First-principles data

r²SCAN run on F-modified Al(100) (0.8 F nm⁻² added to the bare surface), recoil ejection of Al from the surface, Al launched straight out along the surface normal, 8×Al-Al + 1×Al-F bonds, 1.16 Å under the highest atom, A = 1.27 nm², T = 0 K finished: mean length of the Al-Al bonds anchoring it to the surface, before the kick = 2.86 Å, Al–F distance (bond to the surface, before recoil) = 1.87 Å, net Bader charge of the kicked aluminum atom prior to recoil = 0.55 e, mean partial charge from Bader analysis on the aluminum attached to it before momentum transfer = 0.06 e, mean partial charge from Bader analysis on the fluorine attached to it before momentum transfer = -0.98 e